{"compound": "trigonal La3TiAl2O9", "space_group": "P-3m1", "system": "pressure: 12 GPa", "method": "EV93", "density of states N(E) averaged over approximately E_F ± 0.4 eV [states/eV per atom]": 0.308, "near-E_F spin polarization [%]": 62.18, "highest spin moment of any atom [Bohr magnetons]": 0.656}
{"compound": "rhombohedral Ge3PO4F3", "space_group": "R3", "method": "r2SCAN+rVV10", "hole eff. mass (directional harmonic avg.) [mₑ]": 1.922}
{"compound": "tetragonal SrAgAl3Ga3", "space_group": "P4mm", "system": "-1% isotropic strain within the (100) plane", "method": "r2SCAN meta-GGA", "volume [Å³/atom]": 20.1}
{"compound": "triclinic C18H16N2O4", "space_group": "P-1", "system": "pressure: 4.5 GPa", "method": "HISS", "computed E_g^dir [eV]": 3.575, "hole eff. mass (directional harmonic avg.) [mₑ]": 2.237}
{"compound": "cubic Y3ScGa4", "space_group": "Im-3m", "method": "HSE06 hybrid DFT", "remark": "doubtful: it includes the strain energy of another functional's geometry", "formation energy from the elements [eV per atom]": -0.63}
{"compound": "TaIr5", "space_group": "C2/m", "method": "DFT (PBEsol)", "bulk elastic modulus [GPa]": 358}
{"compound": "hexagonal UPt4B", "space_group": "P6/mmm", "system": "+0.5% isotropic strain within the (11-20) plane", "method": "DFT (PBEsol)", "volume [Å³/atom]": 15.9}
{"compound": "trigonal Ni2CuIn2", "space_group": "P3m1", "method": "r2SCAN+rVV10", "volume [Å³/atom]": 15.6}
{"compound": "NaSnCl3", "space_group": "Pm", "method": "DFT (PBEsol)", "ε_∞ (isotropic average)": 3.174, "direction-averaged n(0)": 1.782, "frequency of the lowest Γ-point optical mode (negative values denote imaginary frequencies) [cm^-1]": 45.48}
{"compound": "triclinic AgCd2AlSe4", "space_group": "P1", "system": "P1 ordering, 54% unlike pairs", "method": "r2SCAN meta-GGA", "energy difference ΔE with respect to the Cm ordered configuration [meV atom⁻¹]": 12.02}
{"compound": "PbSnS2", "space_group": "Amm2", "system": "+1% biaxial strain in the (001) plane", "method": "r2SCAN+rVV10", "hole eff. mass (directional harmonic avg.) [mₑ]": 0.220, "E(ε) − E(0) [meV atom⁻¹]": 1.973, "⟨σ_∥⟩ (tension positive) [GPa]": 1.253}
{"compound": "orthorhombic AtIBr2", "space_group": "Cmc21", "method": "rVV10", "remark": "without LO-TO splitting", "highest phonon wavenumber at q = 0 (without LO–TO splitting) [cm^-1]": 146}